Within r2SCAN+D3, cubic Ca1 Cd1 H6 Os1 [#216] is found to have a net magnetization of 0.00 Bohr magnetons per atom. Within DFT (r2SCAN), hexagonal Br6 Ca1 Pb2 [#189] is found to have a net magnetization of 0.00 Bohr magnetons per atom. Within r2SCAN+rVV10, tetragonal Hg1 Li2 Si1 Te4 [#121] is found to have a net magnetization of 0.00 Bohr magnetons per atom. trigonal Ac2 Cs1 Na1 O4 [#156] was studied in DFT-PBEsol, where its net magnetization equals 0.00 Bohr magnetons per atom.